Simulation summary

Task: estimate the harmonic transition-state theory on r²SCAN+rVV10//rev-vdW-DF2 result for the Langmuir–Hinshelwood step SiH4* + F* → SiH3* + HF* on the (321) surface of Mo precovered with 10.8 F per nm² (in-plane cell area 1.11 nm²) (remark: the same calculation in rev-vdW-DF2 missed its lab check on clean surfaces' barriers; the layer rearranges into a higher form than its reference, and a lower one may exist).
Answer: log10 of the reverse reaction rate per site in s⁻¹ at unit coverages and 300 °C 3.8

Q: What does harmonic transition-state theory on rev-vdW-DF2 give for the elementary step Si3H8* → SiH3SiH2* + SiH3* on NiSi(111) (Ni/Si termination) precovered with 1.3 N,N'-diisopropylacetamidinate per nm² (1.54 nm² cell, iPr-amd: N,N'-diisopropylacetamidinate) (remark: this method missed its lab check on clean surfaces' barriers; the layer rearranges into a higher form than its reference, and a lower one may exist)?
A: The log10 of the reverse reaction rate per site in s⁻¹ at unit coverages and 300 °C is -4.5 and the common logarithm of the reaction probability per surface collision from the gas phase at 300 °C, layer blocking not included is -5.1.

Q: What does harmonic transition-state theory on rev-vdW-DF2 give for the reaction O3* → O2* + O* on Ru(10-15) precovered with 8.9 O per nm² (1.35 nm² cell) (remark: this method missed its lab check on clean surfaces' barriers; the layer rearranges into a higher form than its reference, and a lower one may exist; the search may have missed a lower arrangement of the layer; the barrier may be far too high, as the top wasn't joined to the reactant; no saddle, as the path falls straight to the products)?
A: The log10 of the reverse reaction rate per site in s⁻¹ at unit coverages and 300 °C is -10.5.

Q: What does harmonic transition-state theory on RPBE//rev-vdW-DF2 give for the reaction Si2H6* → SiH3SiH2* + H* on Si-terminated CoSi2(111) precovered with 2.7 Me-amd per nm² (1.49 nm² cell, Me-amd: N,N'-dimethylacetamidinate) (remark: the layer rearranges into a lower form than its reference; the layer rearranges into a higher form than its reference, and a lower one may exist; the layer has a lower arrangement that the search missed)?
A: The log10 of the reverse reaction rate per site in s⁻¹ at unit coverages and 300 °C is 7.1.

Q: What does harmonic transition-state theory on RPBE//rev-vdW-DF2 give for AlH(CH3)2* → AlH(CH3)* + CH3* over NiAl(110) terminated by Al and Ni, Cl precoverage 7.5 nm⁻² (in-plane cell area 0.94 nm²)?
A: The log10 of the reverse reaction rate per site in s⁻¹ at unit coverages and 300 °C is 4.8 and the common logarithm of the reaction probability per surface collision from the gas phase at 300 °C, layer blocking not included is -6.1.

Q: What does harmonic transition-state theory on rev-vdW-DF2 give for I2(a) → 2 I(a), Ti5Si3(0001), Si/Ti termination (remark: this method missed its lab check on barriers; the program warned about an electronic state; no saddle was found on the path; a reactant or product has no intact minimum)?
A: The log10 of the reverse reaction rate per site in s⁻¹ at unit coverages and 300 °C is -16.0.

Q: What does harmonic transition-state theory on RPBE//rev-vdW-DF2 give for AlH(CH3)2* → AlH(CH3)* + CH3* on the (111) face of Al3Sc, Al/Sc-terminated, with 8.6 CH3 nm⁻² preadsorbed (in-plane cell area 1.16 nm²) (remark: the layer rearranges into a higher form than its reference, and a lower one may exist)?
A: The log10 of the reverse reaction rate per site in s⁻¹ at unit coverages and 300 °C is 7.5.

Q: What does harmonic transition-state theory on rev-vdW-DF2 give for the reaction AlH2(Cp)* → AlH2* + (Cp)* on Al-terminated Ni2Al3(10-11) (remark: this method missed its lab check on barriers; an earlier saddle may be higher; no saddle was found on the path)?
A: The log10 of the reverse reaction rate per site in s⁻¹ at unit coverages and 300 °C is 7.7 and the log10 of the reactive sticking coefficient at 300 °C is 0.0.

Task: estimate the harmonic transition-state theory on RPBE//rev-vdW-DF2 result for the reaction SiH2SiH2* → 2 SiH2* on Ni-terminated δ-Ni2Si(100) (axes b < a < c) precovered with 13.4 Si per nm² (in-plane cell area 1.05 nm²) (remark: the barrier may be too high, as the path starts above the reactants' lowest state; the saddle has no imaginary mode on a rigid slab).
Answer: log10 of the reverse reaction rate per site in s⁻¹ at unit coverages and 300 °C 3.3

Q: What does harmonic transition-state theory on r²SCAN+rVV10//rev-vdW-DF2 give for the dissociation of adsorbed H2O2 into adsorbed OOH and H on Ir(111) with 1.9 preadsorbed Cp ligands per nm² (in-plane cell area 1.61 nm²) (remark: the same calculation in rev-vdW-DF2 missed its lab check on clean surfaces' barriers; an adsorbed state may be short-lived; the layer has a lower arrangement that the search missed)?
A: The log10 of the reverse reaction rate per site in s⁻¹ at unit coverages and 300 °C is 5.9.

Q: What does harmonic transition-state theory on rev-vdW-DF2 give for Rh(100): BH2OC(CH3)(CHC(CH3)(O))* -> BHOC(CH3)(CHC(CH3)(O))* + H* (remark: this method missed its lab check on barriers; a bond is so stretched that an adsorbate may be little more than its pieces)?
A: The log10 of the reverse reaction rate per site in s⁻¹ at unit coverages and 300 °C is 7.1.

Task: estimate the harmonic transition-state theory on RPBE//rev-vdW-DF2 result for the reaction cyclo[CH2CH2CH2CH2CH2]* → cyclo[CH2CH2CH2CH2CH]* + H* on Al/Cu-terminated θ-CuAl2(101).
Answer: log10 of the reverse reaction rate per site in s⁻¹ at unit coverages and 300 °C 2.5 and log10 of the reactive sticking coefficient at 300 °C -19.3